{"compound": "vacancy-compensated Ca-doped HfO2 in the antipolar Pbca structure, 3.12% Ca on cation sites, 1.56% V_O on O sites", "system": "clamped to the polar phase's (111) plane at +2% biaxial strain, in its own lowest orientation, one quasi-random Hf31CaO63 cell", "method": "r2SCAN+rVV10", "average Bader charge per Ca atom [e]": 1.59, "average Bader charge per Hf atom [e]": 2.73, "average Bader charge per O atom [e]": -1.37}
{"compound": "calcium and molybdenum co-doped tetragonal-phase HfO2 (P42/nmc), at 6.25% and 6.25% of cation sites, respectively", "system": "stress-free, one quasi-random Hf28Ca2Mo2O64 cell", "method": "r2SCAN+rVV10", "remark": "the tetragonal cell is distorted, and is tetragonal only on average", "average Bader charge per Ca atom [e]": 1.59, "average Bader charge per Hf atom [e]": 2.74, "average Bader charge per Mo atom [e]": 2.82, "average Bader charge per O atom [e]": -1.34}
{"compound": "P21/c ZrO2 with 3.12% of the cations replaced by Ca, charge-balanced by O vacancies at 1.56% site concentration", "system": "clamped to the polar phase's (111) plane at +1% biaxial strain, in its own lowest orientation, one quasi-random Zr31CaO63 cell", "method": "r2SCAN+rVV10", "average Bader charge per Ca atom [e]": 1.57, "average Bader charge per Zr atom [e]": 2.67, "average Bader charge per O atom [e]": -1.34}
{"compound": "P21/c Hf0.5Zr0.5O2 with 6.25% of the cations replaced by Ca, charge-balanced by O vacancies at 3.12% site concentration", "system": "clamped to the polar phase's (001) plane at 0% biaxial strain, in its own lowest orientation, one quasi-random Hf15Zr15Ca2O62 cell", "method": "r2SCAN+rVV10", "average Bader charge per Ca atom [e]": 1.58, "average Bader charge per Hf atom [e]": 2.71, "average Bader charge per Zr atom [e]": 2.67, "average Bader charge per O atom [e]": -1.35}
{"compound": "Hf0.5Zr0.5O2:Ca (Pca2₁, 3.12% cation-site substitution, 1.56% of O sites vacant for charge balance)", "system": "clamped to the polar phase's (001) plane at +2% biaxial strain, in its own lowest orientation, one quasi-random Zr16Hf15CaO63 cell", "method": "r2SCAN+rVV10", "average Bader charge per Ca atom [e]": 1.58, "average Bader charge per Hf atom [e]": 2.73, "average Bader charge per Zr atom [e]": 2.69, "average Bader charge per O atom [e]": -1.36}
{"compound": "tetragonal (P42/nmc) Hf0.5Zr0.5O2:Ca with Ca at a cation-site fraction of 3.12% and compensating V_O at an O-site fraction of 1.56%", "system": "stress-free, one quasi-random Zr16Hf15CaO63 cell", "method": "r2SCAN+rVV10", "average Bader charge per Ca atom [e]": 1.58, "average Bader charge per Hf atom [e]": 2.73, "average Bader charge per Zr atom [e]": 2.70, "average Bader charge per O atom [e]": -1.36}
{"compound": "tetragonal (P42/nmc) ZrO2:Ca with Ca at a cation-site fraction of 6.25% and compensating V_O at an O-site fraction of 3.12%", "system": "clamped to the polar phase's (001) plane at -2% biaxial strain, in its own lowest orientation, one quasi-random Zr30Ca2O62 cell", "method": "r2SCAN+rVV10", "average Bader charge per Ca atom [e]": 1.59, "average Bader charge per Zr atom [e]": 2.69, "average Bader charge per O atom [e]": -1.35}